Simulation summary

PET-OMat-S (machine-learned potential) predicts that AuCu4Sn in No. 216 has a bulk modulus of 115 GPa.

MACE-MPA-0 (machine-learned potential) gives SnSiSe3 in R-3 a bulk modulus of 52 GPa.

PBEsol predicts that CrCuO6Sc2 in No. 12 (remark: doubtful) has a bulk modulus of 127 GPa.

r2SCAN predicts that Sr3CaSb8 in Cm has a bulk modulus of 35 GPa.

PBEsol+D3 predicts that MgGa2Se4 in P-42m has a bulk modulus of 45 GPa.

PBEsol predicts that MnPbSr2Te4 in No. 10 has a bulk modulus of 42 GPa.

PBEsol predicts that ReSSe in No. 216 has a bulk modulus of 95 GPa.

HSE06 gives BaO3 in No. 41 a bulk modulus of 49 GPa.

PBEsol gives TaVPd2 in P4mm a bulk modulus of 216 GPa.

PET-MAD-S 1.6 (machine-learned potential) gives Ag2CdSe2SnTe2 in No. 42 a bulk modulus of 44 GPa.

PBEsol gives I6In2K3Tl in No. 8 a bulk modulus of 15 GPa.

r2SCAN gives AgInTe5Zn3 in No. 1 a bulk modulus of 46 GPa.

PBEsol predicts that AuLi2NaO in No. 123 has a bulk modulus of 46 GPa.

PBEsol gives Au3BGa2 in No. 25 a bulk modulus of 113 GPa.

MACE-MPA-0 (machine-learned potential) gives Ga2LaPt2Sr in No. 164 a bulk modulus of 62 GPa.

PET-OMat-S (machine-learned potential) predicts that ordered Ga0.75Al0.25As0.5Sb0.5 in No. 156 has a bulk modulus of 52 GPa.

HSE06 gives InNi2Pd in No. 123 (remark: doubtful: it relaxed to a cell whose proportions differ from the given one's by over 8%) a bulk modulus of 162 GPa.

BEEF-vdW gives NPtV3 in No. 221 a bulk modulus of 242 GPa.

r2SCAN predicts that TaRhIr2 in P4/mmm has a bulk modulus of 330 GPa.

MACE-MPA-0 (machine-learned potential) gives Al3Co2Mg in No. 123 a bulk modulus of 106 GPa.

PBEsol+SOC gives HfLi4S4 in No. 121 a bulk modulus of 26 GPa.

r2SCAN gives alpha-cristobalite-like CO2 a bulk modulus of 143 GPa. In experiments on CO2 (I, Pa-3), the bulk modulus is 6.1 GPa.

HSE06 predicts that Ni3Rh in No. 221 has a bulk modulus of 177 GPa.

PET-OMAD-S (machine-learned potential) gives LaPd2Si in No. 166 a bulk modulus of 98 GPa.